{"compound": "ordered In0.4Ga0.4Al0.2As", "space_group": "R3m, no. 160", "system": "R3m chemical order, 14% hetero-pairs", "method": "PBEsol", "energy relative to the R3m order with 43% unlike pairs [meV/atom]": -0.515}